With LDA, we obtain for Ir3Ba2O8 [C2/m, #12] (remark: doubtful: it includes the strain energy of another functional's geometry) a formation energy of -1.8 eV/atom.
Calculations on Ga5AlSi6P6 [Cm, #8] with GGA-PBEsol yield a formation energy of -0.3 eV/atom.
Calculations on a (100) slab of Ir5Ti [Cmmm, #65] (7.6 Å film) with r²SCAN+SOC yield a surface energy of 3.2 J/m2.
With r²SCAN+SOC, we obtain for a (100) slab of AlAuCa [P4/nmm, #129] (6.4 Å film) a calculated band gap of 0.0 eV.
Calculations on Cd substituting for Ge in GaMnGe [P4/nmm, #129] (1 in 8) with PET-OMat-S (machine-learned potential) yield a substitution energy of 1.0 eV.
Calculations on a neutral Ni-on-Pd antisite defect in SnNiPdTi [F-43m, #216] (32-atom cell) with LDA yield a density of states within about 0.4 eV of the Fermi level of 0.704 states/eV per atom.
Calculations on a (11-20) slab of HgSrO2 [R-3m, #166] (11.5 Å film) with GGA-PBEsol yield a calculated band gap of 2.2 eV.
Calculations on Lu substituting for Y in AlPt3Y2Si4 [P-4m2, #115] (1 in 8) with HLE17 yield a density of states within about 0.4 eV of the Fermi level of 0.286 states/eV per atom.
Calculations on ZnIrBa2O6 [Fm-3m, #225] with HLE16 (remark: not the ground state) yield a largest spin moment on one atom of 1.432 μB.
Calculations on Ta substituting for Ti in TiNb2 [I4/mmm] (1 in 9) with optB86b-vdW yield a density of states within about 0.4 eV of the Fermi level of 1.588 states/eV per atom.
Calculations on the (100) surface of PdAu4Ag4 [I4/mmm] (8.6 Å film) with HSE yield a calculated band gap of 0.0 eV.
Calculations on Pt2SrAs2 [P21/c, #14] with r²SCAN yield a shortest distance between two atoms of 2.488 Å.